[r2SCAN on r2SCAN+rVV10 geometries] amorphous SiO2 bearing 4.1 OH groups per square nanometer, reacted HCHO (inserted into a surface Si-O bond), θ = 0.69 nm⁻² (remark: one small patch, and a learned potential made the glass; the surface is metastable, as it has a lower form; other products may be lower): shift of the vacuum level by the adsorbate (relative to the adsorbate-free surface) = -0.32 eV
[r2SCAN on r2SCAN+rVV10 geometries] bare Si(100), with buckled dimers (p(2×2)), reacted InCl3 (split into In (on Si) and 3 × Cl (on Si)), coverage 0.85 per nm² (remark: other products may be lower): shift of the vacuum level by the adsorbate (relative to the adsorbate-free surface) = -0.10 eV
[r2SCAN on r2SCAN+rVV10 geometries] amorphous Al2O3 bearing 7.2 OH groups per square nanometer, reacted MeCHO (bonded to the surface, from which H2O came loose), θ = 0.90 nm⁻² (remark: one small patch, and a learned potential made the glass; the surface is metastable, as it has a lower form; other products may be lower): shift of the vacuum level by the adsorbate (relative to the adsorbate-free surface) = 0.01 eV
[r2SCAN on r2SCAN+rVV10 geometries] hydroxylated (-111) face of monoclinic-phase HfO2 bearing 2.3 terminal and 2.3 bridging OH groups per square nanometer, intact adsorbed TaCl5, θ = 0.76 nm⁻² (remark: a bond of the surface opens): shift of the vacuum level by the adsorbate (relative to the adsorbate-free surface) = 0.62 eV